formula; symmetry; case; theory; result
rock-salt TiC; -; La_Ti, 1 out of 16; WC; density of states N(E) averaged over approximately E_F ± 0.4 eV 0.201 states/eV per atom
(11-20)-oriented Co3AgCu3 surface; R3m, rhombohedral; thickness t = 3.8 Å; PBEsol; vacuum work function 4.47 eV